With transition-state theory on r²SCAN+rVV10 with PBEsol's prefactor, we obtain for Mo/Rh(111) (single adatom, B step, triangular microfacet) (remark: this method missed its lab check on barriers; the adatom is metastable, as it's lower once it enters or rearranges the surface; the slab's magnetism may be an artefact) a rate per path of hopping on the terrace (25 °C) of 110000 s⁻¹, a rate per path of hopping on the terrace (100 °C) of 3.6e+06 s⁻¹, a rate per path of hopping on the terrace (250 °C) of 1.8e+08 s⁻¹ and a rate per path of hopping on the terrace (400 °C) of 1.6e+09 s⁻¹.